Simulation summary

Crystal	Symmetry	Theory	Remark	ΔHf [eV/atom]
Na2Mg2CO	R3m	r²SCAN	doubtful: it includes the strain energy of another functional's geometry	-0.3
Zn2NI	P3m1	r2SCAN+D4	-	-0.1
TaFeAs	Pnma	PBE	-	-0.4
MnSiCl6	R3	MACE-MPA-0 (machine-learned potential)	doubtful: it includes the strain energy of another functional's geometry	-1.1
Nd2HgGeO6	P4/mmm	MACE-MPA-0 (machine-learned potential)	-	-1.9
Sc2TaVO8	I-4	r²SCAN	-	-3.3
PbZnSiSe4	I-4	WC	doubtful: it includes the strain energy of another functional's geometry	-0.4
EuSrZr2O6	Cmmm	PBE+U	-	-3.7